Computed values

perovskite YGaO3 (Pnma) by r²SCAN -> formation energy -3.00 eV/atom
BBrSe (P2<sub>1</sub>/c) by r2SCAN+rVV10 -> formation energy -0.30 eV/atom